Calculated properties

MoWS<sub>4</sub> [No. 8], atomically thin sheet, 2 layers thick; LDA (remark: doubtful); electron affinity χ 4.4 eV
AlBiGaScO<sub>6</sub> [No. 146]; PBEsol; orientationally averaged effective hole mass (harmonic average) 1.658 mₑ
ZnMg<sub>2</sub>O<sub>3</sub> [No. 164], point defect Li<sub>Mg</sub>, biaxial ε<sub>∥</sub> = +1.2% in (0001) ({111} in cubic indices), 1/8 substitution; PET-OMAD-S (machine-learned potential); substitution energy E<sub>sub</sub> 2.1 eV
MoVC [No. 119], (100) surface plane, 4.2 Å slab; LDA; work function 4.7 eV
Zn<sub>3</sub>MgO<sub>4</sub> [No. 6]; PBEsol; effective mass of electrons 0.20 mₑ
TiWSi<sub>2</sub> [No. 187], (010) surface plane, 8.9 Å slab; LDA; electronic density of states near the Fermi level (within about 0.2 eV) 0.789 states/eV per atom
Sn2Ge2TeSe7, sheet; HSE06 (remark: doubtful); electron affinity χ 5.6 eV
NaBiO2 [C2/c], (001) surface, 7.2 Å film; PBEsol; electron affinity χ 3.1 eV
tetragonal titanium dihydride; LDA (VWN); electronic density of states near the Fermi level (within about 0.2 eV) 0.431 states/eV per atom
zinc-blende GaP [F-43m], (110) surface, 13.5 Å film; PBE0@PBE; calculated lowest direct bandgap 3.084 eV [experiment: bulk GaP (zincblende, F-43m): smallest direct gap 2.78 eV (300 K, at zone centre)]
AlIn<sub>2</sub>P<sub>2</sub>As [No. 8]; PBEsol; formation energy per atom -0.3 eV atom⁻¹
In2Ga3PAs4 [R3m], (11-20) surface, 4.1 Å film; HSE06+D3(BJ); calculated energy band gap 2.3 eV